crystal  symmetry  case  theory  shear modulus [GPa]  Young's modulus [GPa]
Ti3C2  P-3m1  no spin  r²SCAN  45  124